Simulation summary

1. CuScW2O8 (space group C2/c): r²SCAN hole effective mass at 11 degrees from the direction perpendicular to the bc plane 2.4 m_0, hole band mass in a direction inclined at 11° to [001] 4.5 m_0, hole effective mass along [010] 14 m_0
2. As2SeS2 (space group P21/c): r2SCAN+rVV10 hole band mass in a direction inclined at 4° to [001] 0.49 m_0, hole effective mass along [010] 1.1 m_0, hole effective mass at 4 degrees from the direction perpendicular to the bc plane 1.4 m_0
3. Ba2UO5 (space group C2/c): r²SCAN hole effective mass along [010] 1.9 m_0, hole band mass in a direction inclined at 9° to [001] 14 m_0, hole effective mass at 9 degrees from the direction perpendicular to the bc plane 27 m_0
4. Al4Si2O8(OH)F3 (space group Pc): r²SCAN hole effective mass mh* at 11° from [100] 1.9 m_0, effective mass of holes at 11° to the ab-plane normal 6.1 m_0, hole effective mass along [010] 20 m_0
5. CaGaO(BO3) (space group Ccc2): r²SCAN hole eff. mass (c direction) 9.2 m_0, hole effective mass along the a axis 23 m_0, hole effective mass along [010] 40 m_0
6. Tl2CuHgCl6 (space group C2/m): r2SCAN+rVV10 hole effective mass along [010] 3.6 m_0, hole band mass in a direction inclined at 16° to [001] 14 m_0, hole effective mass at 16 degrees from the direction perpendicular to the bc plane 37 m_0
7. Na3Mg2FeO6 (space group C2/m): r2SCAN+U hole effective mass along the a axis 2.3 m_0, hole effective mass along [010] 2.3 m_0, hole effective mass mh* normal to the (001) plane 9.9 m_0
8. lutetium orthothiophosphate (LuPS4) (space group P-1): r2SCAN+rVV10 hole effective mass at 13° from the normal to the ac plane 1.3 m_0, effective mass of holes at 9° to the ab-plane normal 1.6 m_0, hole effective mass mh* at 11° from [100] 2.5 m_0
9. C32H30N2O8 (space group P1): r2SCAN+rVV10 mh* at 10° from [1−10] 11 m_0, mh* at 17° from [110] 26 m_0
10. K3TlU2Te6 (space group C2/m): r2SCAN+rVV10 hole band mass in a direction inclined at 3° to [001] 1.2 m_0, hole effective mass along [010] 2.1 m_0, hole effective mass at 3 degrees from the direction perpendicular to the bc plane 19 m_0
11. CrI3 (space group C2/m): r2SCAN+U+rVV10 mh* at 3° from [101] 0.84 m_0, hole effective mass along [010] 1.4 m_0, mh* at 4° from [10−1] 4.4 m_0
12. SrPb2O2Se (space group P21/m): r²SCAN hole effective mass along [010] 0.69 m_0, mh* at 7° from [101] 1.3 m_0, mh* at 7° from [10−1] 1.9 m_0
13. Sr2BiCu3O6 (space group P4/mmm): r²SCAN m* of holes parallel to the (001) plane 3.5 m_0
14. ammonium tribromostannate(II) (NH4SnBr3) (space group R3): r2SCAN+rVV10 m* of holes parallel to the (001) plane 0.36 m_0, hole eff. mass (c direction) 0.21 m_0
15. Rb4Mg3Cl10 (space group I4/mmm): r2SCAN+rVV10 m* of holes parallel to the (001) plane 2.3 m_0, hole eff. mass (c direction) 41 m_0
16. CsPdPS4 (space group I4/mcm): r2SCAN+rVV10 m* of holes parallel to the (001) plane 15 m_0, hole eff. mass (c direction) 1.2 m_0